1. YTaSe5S in Pm, No. 6: r2SCAN+D3(BJ) nearest-neighbor distance averaged over S atoms 2.196 angstrom, nearest-neighbor distance averaged over Se atoms 2.475 angstrom
2. Pb2ZrTiO6 in P4/mmm: MACE-MPA-0 (machine-learned potential) elastic constant C44 70.61 GPa, maximum zone-centre phonon frequency ω_max of the modelled cell 748.9 cm-1, ν_VRH 0.295, polycrystalline P-wave velocity 5.872 km/s, transverse wave speed cT in a polycrystalline solid 3.167 km/s, elastic-constant Debye temperature TD 439.9 K
3. Sc2InAl2N5 in R-3m, No. 166, V_N[0] center (next to 3 Al and 3 Sc), 40-atom cell, from the pure elements: PBEsol ΔEf 3.6 eV
4. ScGeSbTe4 in R3m, No. 160, isolated sheet, 1 layer: LDA enthalpy of formation -0.3 eV/atom
5. K in Im-3m, (001) surface, 13.0 Å film: r2SCAN density of states within about 0.2 eV of the Fermi energy 0.762 states/eV per atom
6. BiNb2Ge2Sb in P4mm: PBE cell volume per atom 20 Å³ per atom
7. MgZnO2(11-20) slab in P3m1, No. 156, 6.5 Å film: PBEsol+D3(BJ) surface energy σ 1.8 J/m²
8. Ca6BiSiN2 in Fm-3m, No. 225, Bi_Si[0] center, 40-atom cell, from the pure elements: rev-vdW-DF2 (remark: doubtful: it includes the strain energy of another functional's geometry) ΔEf -2.2 eV